| formula | symmetry | method | density of states N(E) averaged over approximately E_F ± 0.4 eV [states/eV per atom] |
|---|---|---|---|
| SnIn2Ag12Au | #99 | DFT-PBEsol | 0.290 |